Simulation summary

HSE06 hybrid DFT predicts that an intermetallic MgNbOsGa(110) slab (F-43m, cubic) (6.6-Å-thick slab) has a computed band gap of 0.00 eV.
HSE06 hybrid DFT gives the (001) surface of Pd2Te (I4/mmm) (8.2 Å film) (remark: doubtful: it includes the strain energy of another functional's geometry) a surface energy σ of 0.93 J m⁻².
DFT (PBEsol) predicts that an intermetallic NiAu2(001) slab (C2/m, monoclinic) (13.4-Å-thick slab) has a surface energy σ of 1.26 J m⁻².
r2SCAN meta-GGA predicts that a neutral vacant P site (Va(P)) in GaAl3P2As2 (Cmm2, orthorhombic) (supercell size: 32 atoms, reference: pure elements) has an energy of formation of 4.50 eV.
DFT-LDA predicts that an intermetallic MnAgZn(110) slab (P4/nmm, tetragonal) (7.9-Å-thick slab) has a work function φ of 4.92 eV.
DFT-LDA predicts that the (0001) surface of Zr3N2 (zirconium nitride) (R-3c, rhombohedral) (10.4-Å-thick slab) has a density of states N(E) averaged over approximately E_F ± 0.2 eV of 0.768 states/eV per atom.
DFT-LDA gives a tetragonal thallium monosulfide(101) slab (I4/mcm, tetragonal) (5.1-Å-thick slab) an electron affinity (EA) of 3.83 eV.
DFT (PBEsol) gives a Cd substitutional on Rh (Cd(Rh)) in Cr3Si-type Nb3Rh (doped with 25% cadmium) a density of states N(E) averaged over approximately E_F ± 0.4 eV of 0.979 states/eV per atom.
mBEEF predicts that neutral antisite In on the Cu sublattice (In(Cu)) in intermetallic CaCuIn4 (P21/m, monoclinic) (24 atoms per supercell) has a density of states N(E) averaged over approximately E_F ± 0.4 eV of 0.313 states/eV per atom.
SevenNet-0 (machine-learned potential) predicts that intermetallic Mg2Y (I41/amd, tetragonal) has a C44 of 17.48 GPa and an isotropic Poisson ratio (VRH) of 0.387.
SOGGA gives Lu4CO3 (Pm-3m, cubic) a density of states N(E) averaged over approximately E_F ± 0.4 eV of 0.264 states/eV per atom.
r2SCAN meta-GGA predicts that the (100) surface of Ti2Te (titanium telluride) (C2/m, monoclinic) (14.1-Å-thick slab) has a density of states N(E) averaged over approximately E_F ± 0.2 eV of 0.891 states/eV per atom.
r2SCAN meta-GGA predicts that intermetallic AuInSn2 (R3m, rhombohedral) has a ΔE_f of -0.03 eV/atom.
r2SCAN+SOC gives Au substituting for Pt in Pt2PdSi4 (R-3m) (1 in 8) (remark: doubtful: it includes the strain energy of another functional's geometry) a substitutional energy of 1.81 eV.
PET-OMat-S (machine-learned potential) gives a neutral vacant Mo site (Va(Mo)) (next to 2 Mo and 6 Nb) in intermetallic Nb3Mo5 (Im-3m, cubic) (32-atom cell, Nb-rich growth conditions) an energy of formation of 2.89 eV.
BEEF-vdW gives the (101) surface of Rb2PoCl6 (I4/m) (6.0 Å film) an electron affinity (EA) of 3.47 eV.
HSE06 hybrid DFT predicts that intermetallic CoNiCu4 (P3m1, trigonal) has a magnetization M of 0.45 μ_B/atom.
EAM (force field) predicts that an intermetallic Ti2Co3Al(100) slab (Cmmm, orthorhombic) (6.2-Å-thick slab) has a surface energy σ of 1.56 J m⁻².
evGW0@r2SCAN gives Al5P3As2 (C2) a computed largest gap near E_F of 2.182 eV and a computed HOMO-LUMO gap of 2.182 eV.
MGGAC gives an intermetallic ScNbCo2(110) slab (P4/mmm, tetragonal) (8.6-Å-thick slab) a magnetization M of 0.34 μ_B/atom.
DFT (PBEsol) predicts that ordered Ti2In0.5Ga0.5 (C2/m, monoclinic) has an incompressibility of 121 GPa.
SevenNet-0 (machine-learned potential) predicts that HfTiSiGeO8 (Imm2) has a highest zone-center phonon frequency of the computed cell of 833.2 cm^-1.
PET-OMat-S (machine-learned potential) predicts that an intermetallic HfNiAl(10-10) slab (P-62m, hexagonal) (5.9-Å-thick slab) has a surface energy σ of 2.08 J m⁻².
vdW-DF2 gives an ultrathin sheet of CoSb2O3Br2 (P-1, triclinic) (1 layer thick) (remark: not the ground state) a computed band gap of 0.93 eV.